First-principles data

- corundum (aluminum(III) oxide), As dopant on an Al site (As_Al), q = -2, As displaced from the lattice site after relaxation: r²SCAN distance of the arsenic atom from its nominal lattice position 0.83 Å
- Al3Ta in I4/mmm, Al vacancy, site of multiplicity 2 and symmetry 4/mmm, D022 structure: r2SCAN + dilute-defect thermodynamics (remark: this method missed its lab check on diffusion in compounds) E_f^eff (300 °C, stoichiometric) 1.68 eV, Arrhenius formation energy at 300 °C in Al-rich material (0.2 at.% excess Al) 2.15 eV, Arrhenius formation energy at 300 °C in Ta-rich material (0.2 at.% excess Ta) 1.33 eV
- atomic H adsorbed on Co/Si-terminated CoSi(100) precovered with 3.8 CO per nm², periodic surface cell of 1.56 square nanometres: RPBE//rev-vdW-DF2 (remark: the same calculation in rev-vdW-DF2 missed its lab check on clean surfaces) E_form (ref. H2(g)) -0.05 eV
- pristine C54 TiSi2(001), intact adsorbed N2O, coverage 0.64 × 10¹⁴ cm⁻²: r2SCAN on r2SCAN+rVV10 geometries (remark: the thin slab distorts; the surface is metastable, as it has a lower form; at best metastable, as a reacted form is lower) electron work function (EWF) with adsorbate 4.06 eV
- elementary step Mo(C6H6)2* → Mo(C6H6)* + C6H6* on Mo(110) at an H precoverage of 11.4 nm⁻², periodic surface cell of 1.75 square nanometres: harmonic transition-state theory on r2SCAN+rVV10//rev-vdW-DF2 (remark: the same calculation in rev-vdW-DF2 missed its lab check on clean surfaces' barriers; DFT didn't follow the whole path; may be too fast, as any rise to the separated fragments isn't counted) log10 of the forward rate coefficient in s⁻¹ at 200 °C 0.3, log10 of the forward rate coefficient in s⁻¹ at 300 °C 2.4, log10 of the forward rate coefficient in s⁻¹ at 400 °C 3.8
- bulk SnF4 in I4/mmm, etch reaction SnF4(s) + 3 Hhfac(g) → SnF(hfac)3(g) + 3 HF(g): HSE06-D3(BJ)//r2SCAN+rVV10 (remark: only r2SCAN+rVV10 has a lab check's verdict) net reaction energy per atom removed 1.42 eV
- ZnInGaO4 in R3m, W on In's site, ordered model, charge +3, no free-carrier scattering, 1e20 defects/cm³, 300 K, relaxation-time approximation: r2SCAN + T-matrix and Boltzmann transport (remark: this method missed its lab check on dopants that give free carriers; the defect's scattering is probably a little low; the change in the bonds probably reaches beyond the atoms calculated; the real, disordered material conducts heat much less well) frequency below which phonons carry 50% of the heat 1.2 THz, mean free path below which phonons carry 50% of the heat 280 nm
- monoclinic (P21/c) HfO2 with Ba on 9.38% of the cation sites and compensating vacancies on 4.69% of the O sites, stress-free, one quasi-random Hf29Ba3O61 cell: HSE06 (remark: not checked against measurements) shortest edge length of the pseudo-cubic unit cell 5.155 Å, middle pseudocubic lattice parameter 5.225 Å, longest pseudocubic lattice constant 5.365 Å
- Zr-site Al in TiN(111)/o-phase Hf0.5Zr0.5O2/TiN(111), 2.8 Å from the outermost electrode plane at interface 1, site bonded to 6 O, 6.3×10¹³ cm⁻²: r²SCAN (remark: one site in one model; far spins add noise; not checked against measurements) formation energy at the electrode's Fermi level, against fcc Al and hcp Zr 1.01 eV
- the aqueous cleavage of the Si-N bond of Si(NH2)2-NH in the ring Si(NH2)2NH(SiH2NH) (a cluster model of silicon nitride) by HF with H3O⁺, 3 further explicit waters, etchant at 1 mol/L, its parts already together, associative path: ωB97M-V/SMD//B3LYP-D4 (remark: this method missed its lab check) electronic energy of the post-reactive complex measured from the reactants at infinite separation -323.8 kJ/mol
- gaseous MoEtCl, name: chloro(ethyl)molybdenum: ωB97M-V//ωB97X-D3(BJ) weight of Mo-centered 4d orbitals in the vertical-ionization hole orbital 57 %, weight of Mo-centered 5s orbitals in the vertical-ionization hole orbital 28 %, weight of Cl-centered 3p orbitals in the vertical-ionization hole orbital 7 %, weight of C-centered 2p orbitals in the vertical-ionization hole orbital 4 %, RMS radius of the vertically ionized orbital 1.6 Å
- SiHF2 adsorbed on the Ir(211) surface: RPBE//rev-vdW-DF2 (remark: the same calculation in rev-vdW-DF2 missed its lab check) reaction energy to form it from the gases HF, SiH4 and H2 -3.12 eV